First-principles data

Si-C bond rupture in the SiF₃-CH₂NH₂ model cluster by F⁻(aq), representing a pristine or plasma-processed low-k film, 1 M etchant, 3 more waters treated explicitly, associative channel by r2SCAN-D4/SMD//B3LYP-D4 (remark: this method missed its lab check) → effective activation Gibbs energy at 25 °C (maximum rise above the lowest preceding minimum, reactants included) 108.1 kJ mol⁻¹, log10 of the pseudo-first-order Eyring rate constant per bond in s⁻¹ at 25 °C and 1 mol/L etchant -6.1
OH-terminated α-cristobalite SiO₂(101) with 4.9 single Si-OH groups per nm², band of the torsion of OH bonded to Si (one mode per cell) at the reacting site before the step O-MoCl4* + SiH4 → O-MoHCl3* + SiH3Cl (earlier: MoCl5 binds at O-H and loses Cl as HCl), 1.6 nm² surface cell by rev-vdW-DF2 (remark: such values missed their lab check in r2SCAN+rVV10) → ω_harm 486 cm-1
hexagonal La₂O₃, Ti at the La position, total magnetic moment 1 μB for q = 0 and 0 μB for q = -1, metastable configuration at q = 0 by HSE (remark: the spin is unsure; a lower electronic state was found; such energies were too low in their lab check) → E_abs for electron photoemission to the conduction band from q = -1 (vertical) 1.84 eV
bare Rh(111), surface Rh atom (bonded to 9 Rh, and to Cl and Ga of the adsorbate; 0.1 Å above the adsorbate-free surface's top heavy atom) beside reacted GaCl3 (split into ClGa (on Rh) and 2 × Cl (on Rh)), coverage 1.01 per nm² by r2SCAN on r2SCAN+rVV10 geometries (remark: other products may be lower) → Bader effective charge of rhodium in the ground state -0.01 e, atoms-in-molecules (AIM) charge on Rh with the core vacancy present and its charge counted -0.11 e
β-Ga2O3 (C2/m), C on O's site next to C on O's site, charge +1, spin 1/2, on the O site with 3 Ga at a mean 1.91 Å and the O site with 3 Ga at a mean 1.91 Å, about Ci symmetry, nucleus: O with 3 Ga at 1.83 to 1.95 Å, 2.72 Å from the atom with the most spin, mean of 2 alike by HSE → a_iso(¹⁷O) -6.91 MHz, ¹⁷O anisotropic HFCC A_aniso (A∥ = A_iso + 2A_aniso) -3.13 MHz, ¹⁷O quadrupolar coupling constant CQ 5.16 MHz, EFG asymmetry (Vxx − Vyy)/Vzz 0.63, net unpaired spin inside the atomic Voronoi polyhedron 0.018 electrons, atomic s spin population ρs (PAW sphere) 0.001 electrons
alpha-Al₂O₃ (R-3c), O self-interstitial adjacent to Si at the Al position, charge 0, spin 1/2, about C1 symmetry, nucleus: O with 3 Al at 1.85 to 2.16 Å and 2 O at 1.89 to 2.08 Å, part of the defect and with the most spin by HSE (remark: this charge is never the stable one) → atomic p spin population ρp (PAW sphere) 0.431 electrons
gallium zinc oxide (amorphous, 1 Ga per 1 Zn), O atom (bonded to 2 Ga and 1 Zn; 3.81 Å from the defect) at interstitial H (charge +1; as a hydroxyl; nearest metals Zn at 2.4 Å, Zn at 2.5 Å, Zn at 2.5 Å, Ga at 3.0 Å and Zn at 3.0 Å) by r²SCAN (remark: such values missed their lab check; a learned potential made the glass) → C_Q (e²qQ/h) of ¹⁷O 5.02 MHz, electric-field-gradient (EFG) asymmetry η 0.62
InF₃(01-12), ligand transfer F* + BCl3 → Cl* + BFCl2, which hands Cl to a top In atom (originally bonded to 6 F; already with 2 Cl in place of as many F), 1.17 nm² supercell by r2SCAN+rVV10 (remark: other bonds change too; the product has a lower form) → ΔZPE of reaction (separated reactants → separated products) 0.03 eV
indium gallium oxide (amorphous, 3 In per 1 Ga), In atom (bonded to 5 O and 1 H; to 6 O without the defect; 2.30 Å from the defect) at an O vacancy holding one H (charge -1; as H on metal; the missing O was bonded to 2 In and 2 Ga; nearest metals Ga at 1.8 Å, In at 2.3 Å, In at 2.6 Å, Ga at 3.4 Å and Ga at 3.5 Å) by LAK on r2SCAN geometries (remark: such values missed their lab check, which had only other elements; a learned potential made the glass; the structure isn't a minimum in HSE06; it may ionize in a larger cell; metals trap two of the electrons, and in HSE06 such forms are almost never as stable as charge +1; includes a lasting rearrangement of the glass) → ¹¹⁵In quadrupole coupling C_Q (eQV_zz/h) -218 MHz
3C-SiC, Co at the Si position, 3C, q = 0, S = 1/2, approx. Cs point group by HSE → sum of C atomic spin populations -0.48 electrons, sum of Co atomic spin populations 1.42 electrons, sum of Si atomic spin populations 0.06 electrons
zincblende BP (F-43m), As at an interstitial site, +1 charge state, 1 × 10²⁰ defects per cm³, excluding phonon scattering by free carriers by HSE06 (partly with r2SCAN force constants) + T-matrix and Boltzmann transport (remark: the same calculation in r2SCAN missed its lab check on dopants that give free carriers; from a small supercell, whose images affect the defect strongly) → mean defect-induced phonon scattering rate at 1.5 THz 0.58 ns⁻¹, mean defect-induced phonon scattering rate at 2 THz 2.7 ns⁻¹, mean defect-induced phonon scattering rate at 3 THz 240 ns⁻¹, mean defect-induced phonon scattering rate at 4 THz 240 ns⁻¹, mean defect-induced phonon scattering rate at 6 THz 150 ns⁻¹, mean defect-induced phonon scattering rate at 8 THz 140 ns⁻¹
otherwise clean Si0.75Ge0.25(001)-2×1, band of the Si-H stretch of SiH bonded to three Si (one mode per cell) at the reacting site before the step H* + H* → H2(g) (at the two atoms of one dimer (Si-H and Si-H)), 2.4 nm² surface cell by r2SCAN+rVV10 → ω_harm 2169 cm-1, 0→1 transition wavenumber (Morse oscillator estimate) 2090 cm-1, harmonic frequency with H replaced by D 1561 cm-1